Computed values

Ni<sub>2</sub>AuAgSn<sub>4</sub> (space group P2/m)
functional: DFT (r2SCAN)
E<sub>form</sub>: -0.13 eV atom⁻¹